Calculations on the (021) surface of monoclinic MgS (Cm) with r²SCAN yield an E_surf of 0.57 J/m2.

Calculations on the (310) surface of triclinic Rh₇Ta₄Hf₂Sb₇ (P1) with r²SCAN (remark: may be polar) yield an E_surf of 1.77 J/m2.

Calculations on the (01-1) surface of Zn4GaAl5S12 (P1) with r²SCAN yield an E_surf of 0.53 J/m2.

With r2SCAN+rVV10, we obtain for the (111) surface of orthorhombic Cs₂C₂O₄ (Pbam) an E_surf of 0.29 J/m2.

Calculations on the (10-12) surface of Na3Ge5TaO14 (P321) with r²SCAN yield an E_surf of 1.03 J/m2.

Calculations on the (111) surface of Y2CdGa3Ge (Cmcm) with r²SCAN yield an E_surf of 0.93 J/m2.

Calculations on the (20-21) surface of LaNi5 (P6/mmm) with LDA yield an E_surf of 2.14 J/m2.

With r²SCAN, we obtain for the (01-13) surface of trigonal Cr₄Al₂O₉ (P-3c1) an E_surf of 2.01 J/m2.

With r2SCAN+rVV10, we obtain for the (111) surface of cubic Sr₈ON₄ (F-43m) (remark: may be polar) an E_surf of 0.74 J/m2.

With r2SCAN+rVV10, we obtain for the (010) surface of monoclinic In₂₂MnSiAs₈Se₂₄ (Cm) an E_surf of 0.53 J/m2.

Calculations on the (110) surface of tetragonal VIrSr₂O₆ (I4/m) with r2SCAN+U yield an E_surf of 1.28 J/m2.

Calculations on the (100) surface of monoclinic Nb₂CuSr₃O₉ (C2/m) with r2SCAN+U+rVV10 (remark: may be polar) yield an E_surf of 1.30 J/m2.

Calculations on the (01-18) surface of Ni3Pd2Ga10 (R-3m) (no spin) with r²SCAN yield an E_surf of 1.12 J/m2.

With r²SCAN, we obtain for the (101) surface of SnWO4 (P21/c) an E_surf of 0.22 J/m2.

Calculations on the (10-17) surface of rhombohedral CdCu₂Ge₃S₈ (R-3m) with r²SCAN yield an E_surf of 0.41 J/m2.

Calculations on the (111) surface of monoclinic TiHfO₄ (P2/c) with r2SCAN+U yield an E_surf of 1.21 J/m2.

With r²SCAN, we obtain for the (11-22) surface of BiTiRuO6 (P312) an E_surf of 0.73 J/m2.

Calculations on the (0001) surface of trigonal Mo₂₂W₃S₄₇ (P31m) with r2SCAN+rVV10 yield an E_surf of 0.20 J/m2.

With r²SCAN, we obtain for the (314) surface of tetragonal Re₄NbTa₃ (I4/mmm) an E_surf of 3.60 J/m2.

With r²SCAN, we obtain for the (110) surface of cubic ZrTh₇N₈H₈ (F-43m) an E_surf of 1.14 J/m2.

With r²SCAN, we obtain for the (211) surface of cubic Ru₂ZrHf (Fm-3m) an E_surf of 2.57 J/m2.

Calculations on the (331) surface of cubic Fe₂Nb (Fd-3m) with r²SCAN yield an E_surf of 2.77 J/m2.

Calculations on the (011) surface of orthorhombic Al₄RhSr (Cmcm) with r²SCAN yield an E_surf of 1.08 J/m2.

Calculations on the (211) surface of Ba2TiTaO6 (Fm-3m) with r²SCAN yield an E_surf of 1.32 J/m2.

With r²SCAN, we obtain for the (12-30) surface of hexagonal Pb₃LiSiS₄Br₃ (P6₃) (remark: perhaps lowered by a distortion) an E_surf of 0.27 J/m2.

With r2SCAN+rVV10, we obtain for the (100) surface of monoclinic Hf₂CI₂ (P2₁/m) an E_surf of 0.14 J/m2.

Calculations on the (011) surface of orthorhombic MoNbN₃ (Cmcm) with r²SCAN yield an E_surf of 1.23 J/m2.

Calculations on the (111) surface of monoclinic AlPt₃Fe₂ (P2/m) with r²SCAN yield an E_surf of 1.70 J/m2.

With r²SCAN, we obtain for the (010) surface of monoclinic Pb₂P₂S₆ (P2₁/c) an E_surf of 0.19 J/m2.

Calculations on the (100) surface of cubic IrCr₃Cu₂Se₈ (P4₃32) with r²SCAN yield an E_surf of 0.67 J/m2.

With r²SCAN, we obtain for the (12-3) surface of monoclinic Be₂B₂PN₅ (C2) (remark: may be polar) an E_surf of 2.72 J/m2.

Calculations on the (211) surface of TiTaFe4Al2 (P4/mmm) with r²SCAN yield an E_surf of 2.54 J/m2.